{"compound": "intermetallic HfPtIn5", "space_group": "P4/mmm", "method": "WC", "DOS near EF (about ±0.2 eV) [states/eV per atom]": 0.427}
{"compound": "tetradymite (Bi2STe2)", "space_group": "R-3m", "method": "TM", "remark": "doubtful: it includes the strain energy of another functional's geometry", "E_form [eV/atom]": -0.35}
{"compound": "CdMnTe2", "space_group": "Cm", "system": "+1% biaxial strain in the (001) plane", "method": "DFT-r2SCAN", "lattice constant a [angstrom]": 7.941, "cell length b [angstrom]": 4.622, "cell parameter along the c axis [angstrom]": 7.824, "calculated density [g/cc]": 5.193, "nearest-neighbor distance averaged over all atoms [angstrom]": 2.771, "shortest Te–X distance (X in the first shell) [angstrom]": 2.743}
{"compound": "intermetallic YLuIn2Al4", "space_group": "P4/mmm", "method": "DFT-r2SCAN", "cell volume per atom [A^3/atom]": 20.4}